Calculated properties

2H-MoTe2 (P63/mmc), Ru in an interstitial position by HSE (remark: a lower state may be missing; this method missed its lab check) => highest stable charge state 1 e